trigonal ordered CdSe0.5Te0.5 (space group P3m1, #156), +3% biaxial strain in the (11-20) plane by hybrid DFT (HSE06) -> calculated band gap 0.73 eV
rhombohedral Mn3CrHf2 (space group R-3m, #166), +1.2% biaxial strain in the (10-10) plane by PET-OMat-S (machine-learned potential) -> volume 14.5 Å³/atom
hexagonal Co2Pt3Mo (space group P-6m2, #187) by DFT-PBEsol -> magnetic moment 0.71 μB/atom
orthorhombic Ru2Ir3Cr (space group Amm2, #38) by DFT (r2SCAN) -> density of states within about 0.2 eV of the Fermi level 0.744 states/eV per atom
Mn2N (space group P63/mmc) by HISS -> bulk modulus 279 GPa
tetragonal Cu2PdFe (space group I-4m2, #119) by MACE-MPA-0 (machine-learned potential) -> elastic constant C44 85.61 GPa, Poisson's ratio (Hill average) 0.338, longitudinal speed of sound in a polycrystal 5.079 km/s, transverse speed of sound in a polycrystal 2.511 km/s, elastic Debye temperature 356.7 K
Xe (space group Im-3m) by rev-vdW-DF2 -> energy relative to the hcp structure 7.77 meV/atom
cubic Ta2TiNaO6 (space group Fm-3m, #225) by MACE-MPA-0 (machine-learned potential) -> lowest optical phonon at the zone centre (negative if imaginary) -201.6 cm⁻¹
Hf4CdGaN2 (space group P-6m2) by rSCAN (remark: doubtful: it includes the strain energy of another functional's geometry) -> formation energy -1.19 eV/atom
rhombohedral C4F6 (space group R-3m, #166) by HSE06+D3(BJ) -> calculated smallest direct gap 7.664 eV
monoclinic PbSnCu4S4Se2 (space group Cm, #8) by PET-MAD-S 1.6 (machine-learned potential) -> formation energy -0.37 eV/atom
orthorhombic SrB2O4 (space group Cccm, #66) by DFT (r2SCAN) -> formation energy -2.85 eV/atom